DFT results

Pd32Be [Pm-3m, cubic], NSP calculation | r²SCAN | volume 15 Å³/atom
Ta3C2 [P-3m1] | r²SCAN | volume 13 Å³/atom